Computed values

Task: estimate the rev-vdW-DF2 result for SiHCl2 adsorbed on Si-terminated NbSi2(10-12) precovered with 13.7 Si per nm² (1.53 nm² cell) (remark: the surface itself rearranges; the layer has a lower arrangement that the search missed).
Answer: shortest bond from adsorbate Si to surface Si 2.34 Å, Cl-Si bond length within the adsorbate 2.08 Å and Si-H bond length within the adsorbate 1.49 Å

Task: estimate the rev-vdW-DF2 result for atomic Si adsorbed on Si-terminated IrSi(011) (axes b < a < c) precovered with 7.6 Si per nm² (1.57 nm² cell).
Answer: shortest bond from adsorbate Si to surface Si 2.37 Å

Q: What does rev-vdW-DF2 give for SiHCl2 adsorbed on Si-terminated tetragonal WSi2(112) precovered with 14.5 F per nm² (1.24 nm² cell) (remark: the surface itself rearranges; the layer rearranges into a higher form than its reference, and a lower one may exist; the layer has a lower arrangement that the search missed; may include a further rebuilding of the surface)?
A: The shortest bond from adsorbate Si to surface Si is 2.42 Å, the longest Cl-Si bond length within the adsorbate is 2.08 Å and the Si-H bond length within the adsorbate is 1.48 Å.

Task: estimate the rev-vdW-DF2 result for SiHI2 adsorbed on Si-terminated C54-TiSi2(111) precovered with 10.3 Cl per nm² (1.36 nm² cell) (remark: the surface itself rearranges; the layer has a lower arrangement that the search missed; may include a further rebuilding of the surface).
Answer: shortest bond from adsorbate Si to surface Si 2.44 Å, longest I-Si bond length within the adsorbate 2.48 Å and Si-H bond length within the adsorbate 1.49 Å